{"compound": "TiHfCa2O6", "space_group": "P21/c", "method": "PBE0", "ΔHf [eV atom⁻¹]": -3.38}
{"compound": "InScSe2", "space_group": "R-3m", "method": "r2SCAN+rVV10", "ΔHf [eV atom⁻¹]": -1.20}
{"compound": "BiCs3Se4", "space_group": "Pnma", "method": "r2SCAN+rVV10", "ΔHf [eV atom⁻¹]": -0.96}
{"compound": "Cs2SiF6 (cesium hexafluorosilicate)", "space_group": "Fm-3m", "measured": "formation enthalpy = -2801 kJ/mol (298 K)", "method": "DFT-r2SCAN", "ΔHf [eV atom⁻¹]": -3.43}